First-principles data

According to r²SCAN-D4/SMD//B3LYP-D4, F⁻-induced Ge-Si bond rupture with NH₄⁺ present in the GeH₃-SiH₃ cluster model of SiGe in aqueous media (3 more explicit waters, c(etchant) = 1 mol/L, etchant preassembled, direct reaction with no adduct, alternative to the lowest route found) (remark: this method missed its lab check; rough, as a constrained structure stands in for a saddle; ωB97M-V's barriers for Ge and SiGe are far above those from measured etch rates) has an overall free-energy barrier ΔG‡ (25 °C, largest climb from the reactants or any earlier minimum) of 166.4 kJ mol⁻¹.

According to ωB97M-V/SMD//B3LYP-D4, the aqueous Ga(OH)₂(H₂O)-PH₂ + HF reaction (Ga–P cleavage, GaP cluster model) (3 additional explicit water molecules, 1 M etchant, direct pathway without adduct formation) (remark: this method missed its lab check; the metal has fewer neighbors than in many solids, so may react far more easily than its film; the metal may hold too few waters; ωB97M-V's barriers on metals are below measured ones) has a ΔG‡(25 °C, largest rise from reactants or any earlier minimum, incl. off-path) of 75.3 kJ mol⁻¹ and a common logarithm of the transition-state theory (TST) rate per bond per second in 1 molar etchant at 25 °C of -0.4.

At the ωB97M-V/C-PCM//B3LYP-D4 level, the aqueous cleavage of the Si-Ge bond of SiH2(GeH3)-GeH3 (a cluster model of SiGe) by OH⁻ (1 further explicit water, etchant at 1 mol/L, an alternative to the lowest path found, direct path with no adduct) (remark: this method missed its lab check; with so few waters the barrier may be far off; ωB97M-V's barriers for Ge and SiGe are far above those from measured etch rates) shows an overall free-energy barrier ΔG‡ (25 °C, largest climb from the reactants or any earlier minimum) of 31.7 kJ mol⁻¹.

At the ωB97M-V/C-PCM//B3LYP-D4 level, the aqueous cleavage of the Si-Si bond of Si(SiH3)3-SiH3 (a cluster model of silicon) by water (helped by NH3) (3 further explicit waters, etchant at 1 mol/L, associative path) (remark: this method missed its lab check) shows an overall free-energy barrier ΔG‡ (25 °C, largest climb from the reactants or any earlier minimum) of 112.8 kJ mol⁻¹ and a common logarithm of the transition-state theory (TST) rate per bond per second in 1 molar etchant at 25 °C of -7.0.

According to ωB97M-V/SMD//B3LYP-D4, the aqueous cleavage of the Si-H bond of SiH(NH2)2-H (a cluster model of hydrogen-rich nitride or polysilazane) by F⁻ (1 M etchant, 3 more waters treated explicitly, associative channel, distinct from the lowest-lying path found) (remark: this method missed its lab check) has an overall free-energy barrier ΔG‡ (25 °C, largest climb from the reactants or any earlier minimum) of 98.7 kJ mol⁻¹.

According to LC-ωPBE-D3(BJ)/SMD//B3LYP-D4, SiH₃-SiH₃ as a silicon cluster model, Si-Si bond oxidized by H₂O₂(aq) (2 additional explicit water molecules, 1 M etchant, stepwise oxidation) (remark: this method missed its lab check) has an overall free-energy barrier ΔG‡ (25 °C, largest climb from the reactants or any earlier minimum) of 132.2 kJ mol⁻¹ and a common logarithm of the transition-state theory (TST) rate per bond per second in 1 molar etchant at 25 °C of -10.4.

According to PBE0-D3(BJ)/SMD//B3LYP-D4, the aqueous cleavage of the Si-N bond of Si(OH)3-NH2 (a cluster model of silicon nitride) by HF (4 further explicit waters, etchant at 1 mol/L, associative path) (remark: this method missed its lab check; ωB97M-V's Si-N barriers are far below those from measured etch rates) has an overall free-energy barrier ΔG‡ (25 °C, largest climb from the reactants or any earlier minimum) of 19.5 kJ mol⁻¹ and a common logarithm of the transition-state theory (TST) rate per bond per second in 1 molar etchant at 25 °C of 9.4.

At the r²SCAN-D4/SMD//B3LYP-D4 level, the reaction of H₃O⁺(aq) with the InP model cluster In(OH)₂(H₂O)-PH₂ that hydrolyzes the In–P bond (1 M etchant, no further explicit water, hydrolysis) (remark: this method missed its lab check; the metal has fewer neighbors than in many solids, so may react far more easily than its film; the metal may hold too few waters; with so few waters the barrier may be far off; ωB97M-V's barriers on metals are below measured ones) shows an overall free-energy barrier ΔG‡ (25 °C, largest climb from the reactants or any earlier minimum) of 97.7 kJ mol⁻¹ and a common logarithm of the transition-state theory (TST) rate per bond per second in 1 molar etchant at 25 °C of -4.3.

At the r²SCAN-D4/SMD//B3LYP-D4 level, Si–O bond cleavage in the silicon oxynitride cluster model Si(OSiH₃)₂(NH₂)-OSiH₃ by H₃PO₄ in aqueous solution (associative pathway, second alternative to the lowest one located, 3 additional explicit waters, etchant concentration 1 mol/L) (remark: this method missed its lab check) shows an overall free-energy barrier ΔG‡ (25 °C, largest climb from the reactants or any earlier minimum) of 56.6 kJ mol⁻¹.

According to r²SCAN-D4/SMD//B3LYP-D4, the reaction in which HF₂⁻, accompanied by NH₄⁺, splits the Si–N bond of the silicon nitride model fragment Si(OH)F₂-NHSiH₃ in an aqueous medium (associative mechanism, not the lowest pathway located, 3 additional explicit waters, preformed etchant complex at 1 mol/L) (remark: this method missed its lab check; ωB97M-V's Si-N barriers are far below those from measured etch rates) has an overall free-energy barrier ΔG‡ (25 °C, largest climb from the reactants or any earlier minimum) of 26.6 kJ mol⁻¹.

At the r²SCAN-D4/SMD//B3LYP-D4 level, the aqueous cleavage of the Sn-O bond of Sn(OH)3-OSn(OH)3 (a cluster model of SnO2) by H3PO4 (2 further explicit waters, etchant at 1 mol/L, an alternative to the lowest path found, a path on which the metal first binds the new group) (remark: this method missed its lab check; the metal has fewer neighbors than in many solids, so may react far more easily than its film; the metal may hold too few waters; ωB97M-V's barriers on metals are below measured ones; forms with a further bridge, which can be much lower, were left out) shows an overall free-energy barrier ΔG‡ (25 °C, largest climb from the reactants or any earlier minimum) of 58.6 kJ mol⁻¹.

At the r²SCAN-D4/SMD//B3LYP-D4 level, the Zn(OH)(H₂O)₂-SH + Br₂ reaction in water (Zn–S bond oxidation, cluster model of ZnS) (3 additional explicit water molecules, 1 M etchant, stepwise oxidation) (remark: this method missed its lab check; the metal has fewer neighbors than in many solids, so may react far more easily than its film; the metal may hold too few waters; ωB97M-V's barriers on metals are below measured ones) shows an overall free-energy barrier ΔG‡ (25 °C, largest climb from the reactants or any earlier minimum) of 51.0 kJ mol⁻¹ and a common logarithm of the transition-state theory (TST) rate per bond per second in 1 molar etchant at 25 °C of 3.9.